{"formula": "Ca6IrCu5As6", "sg": "P-62m", "case": "(11-22) surface", "xc": "DFT (r2SCAN)", "remark": "on the IrCu2As3 side of (11−22), next to Ca and Ir", "r²SCAN co-adsorption energy of adjacent CH4 fragments [eV]": -1.14}
{"formula": "B2 LaMg", "xc": "DFT (r2SCAN)", "net magnetization [μB/atom]": 0.00}
{"formula": "Heusler YCu2In", "sg": "Fm-3m, No. 225", "case": "face: (1 0 0)", "xc": "DFT (r2SCAN)", "area-averaged γ of the equilibrium crystal shape (ECS) [J m-2]": 1.34, "proportion of the equilibrium particle surface occupied by the dominant facet type [%]": 35, "Wulff shape flatness": 1, "elongation ratio of the Wulff shape": 1, "ECS sphericity": 0.98, "formation energy of a 5 nm nanoparticle [eV per atom]": -0.177}
{"formula": "TlIn7P8", "sg": "P-42m", "case": "(110) surface", "xc": "the study of adsorption in HSE06 (starting from r2SCAN+rVV10's structures)", "HSE06 adsorption energy of S [eV]": -0.04}